Computed values

We ran HSE06 on In3AlN3As (Cm) and found that its average DOS within approximately ±0.2 eV of the Fermi level is 0.068 states/eV per atom.